Crystal & Symmetry & Functional & Intensity reflection coefficient at 450 nm [%] & Intensity reflection coefficient at 550 nm [%] & Intensity reflection coefficient at 633 nm [%] & Intensity reflection coefficient at 650 nm [%] \\
\hline
La2MgNi3Ga4 & P-4m2 & r²SCAN & 50 & 52 & 60 & 60 \\
Sc6Cu5Al & Cmmm & r²SCAN & 38 & 41 & 45 & 46 \\